Simulation summary

HfNbO8Ta2 (010) (Imm2), 7.0 Å slab | DFT (PBE) | computed band gap: 0.0 eV
KNa2CoF6 (Fm-3m) | DFT (PBEsol) | computed band gap: 0.0 eV
Bi2GeTe4 (R-3m), sheet, 2 monolayers | HSEsol | computed band gap: 1.0 eV [measured: bulk Bi2GeTe4 (R-3m): optical gap 0.23 eV (298 K)]
AlInN6Sc4 (C2/m) | r2SCAN meta-GGA | computed band gap: 1.3 eV
GaP2Sc (P-4m2) | HSE06 hybrid DFT | computed band gap: 1.5 eV
ordered In0.5Ga0.5P (100) (Pmn2_1), 8.0 Å slab | DFT (PBE) | computed band gap: 1.8 eV [measured: bulk In0.5Ga0.5P (phase not stated): band gap 1.8 eV]
InGaAs2 (P3m1) | HSE06 hybrid DFT | computed band gap: 0.4 eV [measured: Ga0.5In0.5As (alloy, F-43m): band gap 0.72 eV (polycrystal, 300 K, direct, n = 5e16 to 2.5e18 cm-3, photoconductivity)]
Cu3Sn, (0001) film, thickness of about 9 Å, with substitution of the outermost Sn by Rh | DFT-LDA | computed band gap: 0.0 eV